Compound	Symmetry	Theory	Net magnetic moment [μB per atom]
WO3 (tungsten trioxide)	P21/c, #14	r2SCAN	0.00